Compound & Symmetry & Case & Functional & Remark & Result \\
\hline
AlB$_{3}$N$_{4}$ & No. 38 & - & GFN1-xTB (tight binding) & doubtful & hole effective mass (harmonic mean over directions) 1.632 mₑ \\
CdHgSe$_{4}$Zn$_{2}$ & No. 82 & - & Stillinger-Weber (force field) & - & cell volume per atom 25.2 Å³ per atom \\
Fe$_{2}$Ni & No. 164 & - & LDA & - & net magnetic moment μ 1.84 μB per atom \\
C$_{6}$H$_{16}$Al$_{2}$Cl$_{4}$N$_{2}$ & No. 2 & 1 GPa & DSH & - & calculated band-gap energy 9.20 eV \\